Calculated properties

Task: estimate the DFT (LDA) result for the (11-20) surface of Cd2Zn3S3Se2 [R3m] (8.0 Å film) (remark: doubtful: it includes the strain energy of another functional's geometry).
Answer: surface energy σ 0.5 J m⁻²

Task: estimate the DFT-r2SCAN result for the (101̄0) surface plane of WZ aluminum arsenide (10.4 Å film).
Answer: surface energy σ 0.8 J m⁻²

Q: What does DFT-r2SCAN give for the (100) surface plane of orthorhombic PdNiGe₂ [Pmn2₁] (7.1 Å film) (remark: doubtful: it includes the strain energy of another functional's geometry)?
A: The surface energy σ is 1.3 J m⁻².

Q: What does PBE+D3(BJ) give for the (112̄0) surface plane of rhombohedral GaAlO₃ [R3̄] (7.4 Å film) (remark: doubtful: it includes the strain energy of another functional's geometry)?
A: The surface energy σ is 1.9 J m⁻².

Q: What does DFT (LDA) give for the (111) surface plane of cubic Sc₃Al [Pm3̄m] (12.6 Å film) (remark: doubtful: it includes the strain energy of another functional's geometry)?
A: The surface energy σ is 1.5 J m⁻².

Q: What does DFT-PBEsol give for the (100) surface plane of monoclinic IrCoSi₂ [P2₁] (13.7 Å film)?
A: The surface energy σ is 2.6 J m⁻².

Task: estimate the DFT-PBE result for the (101̄0) surface plane of rhombohedral RhCo [R3̄m] (4.6 Å film).
Answer: surface energy σ 2.2 J m⁻²

Q: What does DFT-PBEsol give for the (010) surface plane of M'-type lutetium tantalate (16.2 Å film)?
A: The surface energy σ is 0.7 J m⁻².

Task: estimate the MACE-MPA-0 (machine-learned potential) result for the (110) surface of KIn3 [Fm-3m] (10.7 Å film).
Answer: surface energy σ 0.1 J m⁻²

Q: What does DFT-PBE give for the (101̄0) surface plane of trigonal W₂Ta [P3̄m1] (3.9 Å film)?
A: The surface energy σ is 3.3 J m⁻².

Q: What does MACE-MPA-0 (machine-learned potential) give for the (001) surface plane of rutile ruthenium dioxide (7.8 Å film)?
A: The surface energy σ is 1.7 J m⁻².

Q: What does DFT (LDA) give for the (100) surface plane of orthorhombic SnHfO₄ [Cmmm] (6.8 Å film) (remark: doubtful: it includes the strain energy of another functional's geometry)?
A: The surface energy σ is 1.1 J m⁻².